Calculated properties

Within CHGNet 0.3.0 (machine-learned potential), Fe2OSb in Imma, no. 74 (remark: without LO-TO splitting) is found to have a top zone-centre optical mode of 404 cm⁻¹.

Ga5N3Se3 in Pmm2, no. 25 was studied in PET-MAD-S 1.6 (machine-learned potential) (remark: without LO-TO splitting), where its top zone-centre optical mode equals 625 cm⁻¹.